Computed values

reaction MoO2(acac)2* → MoO(acac)2* + O* on Mo(321) precovered with 1.2 acac per nm², 1.67 nm² cell, acac: acetylacetonate
functional: rev-vdW-DF2
remark: the saddle has no imaginary mode on a rigid slab
Mo-O distance in the transition state (breaking bond): 2.72 Å
net Bader charge on the adsorbate in the transition state: -2.61 e
zero-point correction to the forward barrier: 0.02 eV

MoO2Cl2* → MoOCl2* + O* on Si-terminated Mo3Si(110) with 8.9 Si/nm² preadsorbed, in-plane cell area 1.35 nm²
functional: rev-vdW-DF2
Mo-O distance in the transition state (breaking bond): 3.50 Å
magnitude of the transition state's imaginary frequency (rigid slab): 17 cm-1
net Bader charge on the adsorbate in the transition state: -2.61 e
zero-point correction to the forward barrier: -0.01 eV